DFT results

SSe$_3$SnTa, bismuth substitutional on selenium (next to 1 Sn and 2 Ta) in a sheet, 16.7% Bi substitution / vdW-DF3-opt1 (remark: doubtful) / WF: 5.1 eV